Task: estimate the one-shot HSE06 on r²SCAN+rVV10 orbitals and geometries result for a T-phase (P42/nmc) Hf0.5Zr0.5O2 (101) film with 10 layers of metal ions and vacuum on both sides (indexed on a 3.6 × 3.6 × 5.2 Å cell, Hf and Zr in alternate planes, bare) (remark: this method missed its lab check; the k-mesh can miss a band edge).
Answer: depth of the bulk valence band maximum below the average of the two surface vacuum levels 8.30 eV

Q: What does ωB97M-V//r²SCAN+rVV10 give for the reaction O-GaMe2* + H2O → O-GaMe(OH)* + CH4 (co-reactant's ligand exchange; following O-H* + GaMe3 → O-GaMe2* + CH4; the grafted Ga is bonded to one O and one OH of the surface) on SiO2(101) surface (α-cristobalite) bearing 4.9 OH/nm² as single silanols (1.63 nm² cell) (remark: r2SCAN+rVV10 missed its lab check on barriers)?
A: The activation energy from the adsorbed state is 1.44 eV, the transition-state energy relative to the separated reactants is 0.61 eV and the ΔE‡_rev (adsorbed products) is 1.28 eV.

Task: estimate the HSE result for Ti on Hf's site in HfO2 (Pca21).
Answer: nearest-neighbour distance d_NN of Ti (neighbour: O), charge -2 2.14 Å and off-center distance of the Ti dopant, charge state -2 0.06 Å

Task: estimate the r²SCAN result for an O atom (bonded to 3 In and 2 Zn at 2.04 to 2.56 Å) in amorphous oxide of In and Zn in the atomic ratio 1:3 (defect-free, quenched sample 4) (remark: such values missed their lab check; a learned potential made the glass).
Answer: ¹⁷O quadrupole coupling C_Q (eQV_zz/h) 1.05 MHz and electric-field-gradient (EFG) asymmetry η 0.73

Task: estimate the HSE result for the (F(i) + Ge(In)) complex in bixbyite indium sesquioxide (Ia-3) (charge +1, spin 1/2, on the In site with 6 O at a mean 2.18 Å, about C1 symmetry, nucleus: In with 6 O at 2.12 to 2.28 Å, 3.55 Å from the atom with the most spin) (remark: a lower, rearranged state exists; the isotropic part lacks core polarization).
Answer: isotropic hyperfine coupling constant a_iso for ¹¹⁵In -14.4 MHz and ¹¹⁵In anisotropic HF coupling A_aniso (A∥ = A_iso + 2A_aniso) -0.59 MHz

Task: estimate the LAK on r²SCAN geometries result for an O atom (bonded to 4 In; to 3 In without the defect; 2.82 Å from the defect) at interstitial H (charge -1; as H on metal; nearest metals Zn at 1.7 Å, In at 2.3 Å, In at 2.4 Å, In at 2.5 Å and In at 3.0 Å) in a-InGaZnO (In:Ga:Zn = 4:1:1) (remark: such values missed their lab check; a learned potential made the glass; usually not the lowest form at this charge; includes a lasting rearrangement of the glass).
Answer: ¹⁷O quadrupole coupling C_Q (eQV_zz/h) -2.78 MHz

Task: estimate the PBEsol at r²SCAN's lattice result for the (H(i) + Sn(Ga)) complex in wurtzite gallium mononitride (charge 0, Cs symmetry, local vibrational mode: the 3rd highest of 3).
Answer: harmonic wavenumber for a supercell of 72 lattice sites with single-k-point sampling 1131 cm-1

Q: What does LAK on r²SCAN geometries give for an In atom (bonded to 5 O; 3.84 Å from the defect) at an O vacancy (charge 0; the missing O was bonded to 2 In and 3 Zn; nearest metals Zn at 2.0 Å, In at 2.0 Å, Zn at 2.1 Å, In at 2.2 Å and Zn at 2.5 Å) in amorphous oxide of In and Zn in the atomic ratio 1:2 (remark: such values missed their lab check, which had only other elements; a learned potential made the glass; it may ionize in a larger cell)?
A: The C_Q (e²qQ/h) of ¹¹⁵In is -142 MHz.

Q: What does HSE give for the (Sb(Si) + Au(Si)) complex in c-elemental silicon (net spin 2 μB at charge 0 and 1 μB at charge -1) (remark: the spin is unsure; such values missed their lab check)?
A: The structural relaxation energy of the q = 0 state from the atomic positions of the q = -1 state is 0.17 eV, the dimensionless Huang–Rhys coupling constant S for the defect relaxing in charge state 0 from its charge -1 geometry is 12, the effective phonon energy at charge 0, 0/-1 configuration coordinate is 13 meV, the structural relaxation energy of the q = -1 state from the atomic positions of the q = 0 state is 0.15 eV, the dimensionless Huang–Rhys coupling constant S for the defect relaxing in charge state -1 from its charge 0 geometry is 12 and the effective phonon energy at charge -1, 0/-1 configuration coordinate is 13 meV.

Q: What does PBE0-D3(BJ)//ωB97X-D3(BJ) give for the gas-phase dissociative ionization e⁻ + SiMe2(OEt) → SiMe2 + OEt⁺ (rearranged) + 2 e⁻ (remark: not checked against measurements)?
A: The thermodynamic threshold (T = 0 K) is 10.13 eV.

Task: estimate the r²SCAN result for an O atom (bonded to 3 In and 1 Zn; 2.72 Å from the defect) at an O vacancy (charge 0; the missing O was bonded to 1 In, 2 Ga and 1 Zn; nearest metals Ga at 1.6 Å, In at 2.1 Å, Ga at 2.2 Å, Zn at 2.5 Å and Ga at 2.9 Å) in low-density amorphous structure of InGaZnO4 at 4.75 grams per cubic centimetre (remark: such values missed their lab check; a learned potential made the glass).
Answer: ¹⁷O quadrupole coupling C_Q (eQV_zz/h) 1.80 MHz and electric-field-gradient (EFG) asymmetry η 0.68

Q: What does RPBE+D4 give for Cu self-diffusion along the coincidence interface of Cu(111) with two sheets of graphene (matched at 12:13 surface cells, rotated by 16.1°, graphene strained by -1.5% and -1.5%) (remark: the same calculation in r2SCAN missed its lab check; an idealized interface; its dispersion energy is unsure)?
A: The E^f_SIA (Cu) is 1.38 eV.